compound & symmetry & method & remark & mixing energy relative to Cu$_{3}$Sn and Cu$_{3}$Rh in the I4/mmm structure [meV per atom] \\
\hline
Cu9SnRh2 & Immm & optB86b-vdW & doubtful: it includes the strain energy of another functional's geometry & -18.24 \\